First-principles data

Ga3AlP4 (P-43m), vanadium (V, which isn't a vacancy) on Al's site, an ordered alloy by DD-RSH-CAM (remark: this method missed its lab check on levels) -> free-to-bound emission linewidth at 300 K (hole capture in charge state -1) 0.27 eV
cubic BP, substitutional Ca on the B site by DD-RSH-CAM (remark: this method missed its lab check on levels) -> free-to-bound emission linewidth at 300 K (hole capture in charge state -1) 0.25 eV
Mg3CdTe4 (P-43m), Cr on Mg's site, an ordered alloy by DD-RSH-CAM (remark: this method missed its lab check on levels) -> free-to-bound emission linewidth at 300 K (hole capture in charge state -1) 0.25 eV
monoclinic As2Se3 (P2_1/c), substitutional Bi on the Se site, 4e position, CN = 2 (As), average neighbour distance 2.45 Å by DD-RSH-CAM (remark: this method missed its lab check on levels) -> free-to-bound emission linewidth at 300 K (hole capture in charge state -1) 0.20 eV
α-TeO2 (P41212), Pt on Te's site by DD-RSH-CAM -> luminescence band width at 300 K for capture of an electron by the defect with charge -1 0.72 eV
magnesium zinc selenide MgZnSe2 (P-4m2), substitutional Ni on the Zn site, atomically ordered alloy by DFT-HSE06 (remark: this method missed its lab check on levels) -> free-to-bound emission linewidth at 300 K (hole capture in charge state -1) 0.28 eV
cubic Sc2O3 (Ia-3), W in an interstitial position by DFT-HSE06 (remark: a lower state may be missing; a charge may not be stable; this method missed its lab check on levels) -> free-to-bound emission linewidth at 300 K (hole capture in charge state +2) 0.62 eV
indium aluminum arsenide In3AlAs4 (P-43m), substitutional Rh on the In site, atomically ordered alloy by DD-RSH-CAM -> free-to-bound emission linewidth at 300 K (hole capture in charge state -1) 0.21 eV
ferroelectric LiNbO3 (R3c), substitutional Pd on the Nb site by DFT-HSE06 (remark: a charge may not be stable) -> free-to-bound emission linewidth at 300 K (hole capture in charge state -2) 0.74 eV
gallium aluminum phosphide GaAl3P4 (P-43m), substitutional Pb on the Ga site, atomically ordered alloy by DFT-HSE06 (remark: this method missed its lab check on levels) -> free-to-bound emission linewidth at 300 K (hole capture in charge state 0) 0.30 eV
wurtzite BeO (P63mc), Sc on Be's site by DD-RSH-CAM (remark: this method missed its lab check on levels) -> free-to-bound emission linewidth at 300 K (hole capture in charge state 0) 0.85 eV
MgZn3Se4 (P-43m), Mo on Zn's site, an ordered alloy by DFT-HSE06 -> free-to-bound emission linewidth at 300 K (hole capture in charge state 0) 0.34 eV